Calculated properties

1. trinickel aluminide (Ni3Al) in Pm-3m, constrained to the Ni3Sb lattice: DFT-PBEsol lowest optical phonon at the zone centre (negative if imaginary) 160.4 cm⁻¹
2. ordered WS1.75Se0.25 in P3m1, +2.4% biaxial strain parallel to (0001): PBE+D3(BJ) (remark: doubtful) mean electronic relative permittivity 12.18
3. germanium selenide (GeSe), 2D sheet, both in-plane lattice constants changed by +1.5%: PET-OMat-S (machine-learned potential) (remark: doubtful: it relaxed to a cell whose proportions differ from the given one's by over 8%) lowest optical phonon at the zone centre (negative if imaginary) 22.47 cm⁻¹
4. HfSiC2 in P3m1, under uniaxial strain of -2% in the [0001] direction: AM05 energy relative to the unstrained cell 2.205 meV/atom, uniaxial stress, positive in tension -2.587 GPa